Simulation summary

Q: What does DFT (r2SCAN) give for Pt on Si's site at the 90° Shockley partial in Si [Fd-3m] (Burgers vector 1/6⟨112⟩, line along ⟨110⟩, glide plane (111), core structure: glide set, with the double-period reconstruction, one defect per 15.4 Å of line)?
A: The shortest bond length of Pt at the dislocation core in the 0 charge state is 2.32 Å, the Löwdin atomic charge of Pt at the dislocation core (defect charge state 0) is 0.38 e, the core-centre distance of the minimum-energy site, charge 0 is 2.6 Å and the excess Voronoi volume of its most stable site in the clean dislocation core, for charge state 0 is 3.5 %.